DFT results

Task: estimate the G0W0@r2SCAN result for BaAcGaO4 [I4mm].
Answer: smallest direct quasiparticle gap from G0W0 on top of r2SCAN 5.08 eV and Eg,dir − Eg (G0W0 on r2SCAN) 0.22 eV

Task: estimate the G0W0@r2SCAN result for Ruddlesden–Popper TiYNaO4 [P-421m].
Answer: smallest direct quasiparticle gap from G0W0 on top of r2SCAN 4.99 eV and Eg,dir − Eg (G0W0 on r2SCAN) 0.00 eV

Q: What does G0W0@r2SCAN give for CdAlBSe4 [I-4]?
A: The smallest direct quasiparticle gap from G0W0 on top of r2SCAN is 3.58 eV and the Eg,dir − Eg (G0W0 on r2SCAN) is 0.00 eV.

Q: What does G0W0@r2SCAN give for SrBNCl2 [P-3m1]?
A: The smallest direct quasiparticle gap from G0W0 on top of r2SCAN is 6.79 eV and the Eg,dir − Eg (G0W0 on r2SCAN) is 0.78 eV.